Task: estimate the HISS result for Zr4AlC2Sb (P-6m2).
Answer: average DOS within approximately ±0.4 eV of the Fermi level 0.318 states/eV per atom

Q: What does DFT (PBEsol) give for CSi7 (P-4m2)?
A: The average DOS within approximately ±0.4 eV of the Fermi level is 0.089 states/eV per atom.

Task: estimate the hybrid DFT (HSE06) result for InGa2Bi3 (P2/m).
Answer: average DOS within approximately ±0.4 eV of the Fermi level 0.420 states/eV per atom

Q: What does DFT (r2SCAN) give for a neutral Ti vacancy (4-fold site) in Ti5Ni4P4 (P-1) (26-atom cell)?
A: The average DOS within approximately ±0.4 eV of the Fermi level is 0.702 states/eV per atom.

Task: estimate the hybrid DFT (HSE06) result for Cu_Au in AuGeAs2 (I-42d) (1/8 substitution).
Answer: average DOS within approximately ±0.4 eV of the Fermi level 0.352 states/eV per atom

Task: estimate the DFT (r2SCAN) result for a neutral Y vacancy in Mg3Y (Pm-3m) (32-atom cell) (remark: doubtful).
Answer: average DOS within approximately ±0.4 eV of the Fermi level 0.727 states/eV per atom

Q: What does optB88-vdW give for ordered Y6PbAs3.5Sb3.5 (R-3) (far configuration)?
A: The average DOS within approximately ±0.4 eV of the Fermi level is 0.316 states/eV per atom.

Q: What does DFT (PBEsol) give for Hf substituting for Nb (next to 8 Mn and 6 Nb) in Nb3Mn2Ru (P4/mmm) (1 in 12)?
A: The average DOS within approximately ±0.4 eV of the Fermi level is 0.764 states/eV per atom.

Task: estimate the DFT (r2SCAN) result for Fe substituting for Mo in Mo2C (P-31m) (1 in 18).
Answer: average DOS within approximately ±0.4 eV of the Fermi level 0.595 states/eV per atom, degree of spin polarisation around EF -3.84 %, total magnetic moment per cell 3.056 μ_B and max. atomic spin moment ms 2.791 μ_B

Q: What does DFT (PBEsol) give for MnIr3 (P-6m2)?
A: The average DOS within approximately ±0.4 eV of the Fermi level is 0.942 states/eV per atom.

Task: estimate the DFT (r2SCAN) result for Ca_Co in Heusler MnCo2Si (Fm-3m) (1/16 substitution).
Answer: average DOS within approximately ±0.4 eV of the Fermi level 0.346 states/eV per atom, degree of spin polarisation around EF 52.92 %, total magnetic moment per cell 39.06 μ_B and max. atomic spin moment ms 3.291 μ_B

Task: estimate the MN12-SX result for CsCl-type CoSi (Pm-3m).
Answer: average DOS within approximately ±0.4 eV of the Fermi level 0.097 states/eV per atom, degree of spin polarisation around EF 47.10 % and max. atomic spin moment ms 1.062 μ_B

Q: What does OFR2 give for Li2CdLa3Pd3 (Amm2)?
A: The average DOS within approximately ±0.4 eV of the Fermi level is 0.669 states/eV per atom.

Task: estimate the r2SCAN+D3(BJ) result for N_O in CaCuO2 (P4/mmm) (1/16 substitution).
Answer: average DOS within approximately ±0.4 eV of the Fermi level 0.302 states/eV per atom

Q: What does DFT (r2SCAN) give for neutral Vac_P in Sc4PS4 (I4/m) (36-atom simulation cell)?
A: The average DOS within approximately ±0.4 eV of the Fermi level is 0.415 states/eV per atom.

Q: What does DFT (r2SCAN) give for MgNiPd3Ag4 (Imm2) (remark: doubtful: a missing or small moment may come from starting with too little spin, or none)?
A: The average DOS within approximately ±0.4 eV of the Fermi level is 0.667 states/eV per atom.

Q: What does DFT (PBEsol) give for neutral Co_Ni in CoNi2Ga6 (P-3m1) (36-atom simulation cell)?
A: The average DOS within approximately ±0.4 eV of the Fermi level is 0.518 states/eV per atom.

Task: estimate the DFT (PBEsol) result for CaMg5Zn2 (Immm).
Answer: average DOS within approximately ±0.4 eV of the Fermi level 0.399 states/eV per atom and highest zone-center phonon frequency of the computed cell 267.9 cm⁻¹

Q: What does rev-vdW-DF2 give for neutral Vac_Sn (site 1 of 5) in ordered Sn0.4375Ge0.125Si0.4375 (P2) (32-atom simulation cell) (remark: doubtful: a label or description may not fit the structure that was computed)?
A: The average DOS within approximately ±0.4 eV of the Fermi level is 0.189 states/eV per atom.

Task: estimate the r2SCAN+SOC result for neutral C_i in Hf3Zr3TiN8 (R-3m) (60-atom simulation cell).
Answer: average DOS within approximately ±0.4 eV of the Fermi level 0.197 states/eV per atom

Task: estimate the hybrid DFT (HSE06) result for La3Au2Ag3 (P31m).
Answer: average DOS within approximately ±0.4 eV of the Fermi level 0.615 states/eV per atom

Q: What does N12 give for As_Se (site 6 of 7) in ordered HfSe1.75Te0.25 (P3m1) (1/21 substitution)?
A: The average DOS within approximately ±0.4 eV of the Fermi level is 0.208 states/eV per atom.

Q: What does hybrid DFT (HSE06) give for neutral Y_i in La2Y2O (P4/mmm) (30-atom simulation cell)?
A: The average DOS within approximately ±0.4 eV of the Fermi level is 0.752 states/eV per atom.

Task: estimate the DFT (LDA) result for Ta_Nb in C14 NbCo2 (1/12 substitution).
Answer: average DOS within approximately ±0.4 eV of the Fermi level 1.629 states/eV per atom, degree of spin polarisation around EF -5.82 %, total magnetic moment per cell 9.104 μ_B and max. atomic spin moment ms 0.565 μ_B

Q: What does WC give for In_Sn (site 1 of 2) in ordered Sn0.2Ge0.8 (Cm) (1/6 substitution)?
A: The average DOS within approximately ±0.4 eV of the Fermi level is 0.138 states/eV per atom.

Q: What does HSEsol give for neutral Vac_Ta in TaNbIn (I4mm) (27-atom simulation cell)?
A: The average DOS within approximately ±0.4 eV of the Fermi level is 0.567 states/eV per atom.

Task: estimate the HSE06+D3(BJ) result for Bi_Ta (next to 6 S) in TaWS3Se (P1) (1/4 substitution) (remark: doubtful: the cells may differ in a second way, such as a distortion that only some of them made, so their differences needn't come from the stated change).
Answer: average DOS within approximately ±0.4 eV of the Fermi level 0.221 states/eV per atom

Task: estimate the r2SCAN+SOC result for Cd_Ag (site 1 of 2) in Ag3Sn (I4/mmm) (1/24 substitution).
Answer: average DOS within approximately ±0.4 eV of the Fermi level 0.287 states/eV per atom

Task: estimate the r2SCAN+rVV10+SOC result for Ag_Sb (site 3 of 3) in hexagonal Sb2Te (16.7% Ag doping).
Answer: average DOS within approximately ±0.4 eV of the Fermi level 0.506 states/eV per atom

Q: What does SOGGA give for neutral In_Ag (10-fold site) in Ag12In6Sn (R-3) (38-atom simulation cell)?
A: The average DOS within approximately ±0.4 eV of the Fermi level is 0.296 states/eV per atom.

Task: estimate the DFT (PBEsol) result for Li_Pd (site 3 of 7) in Pd13Cu3 (Amm2) (1/26 substitution).
Answer: average DOS within approximately ±0.4 eV of the Fermi level 1.311 states/eV per atom

Task: estimate the r2SCAN+SOC result for Si_In in ordered V2In0.5Al0.5C (P-6m2) (1/4 substitution).
Answer: average DOS within approximately ±0.4 eV of the Fermi level 0.591 states/eV per atom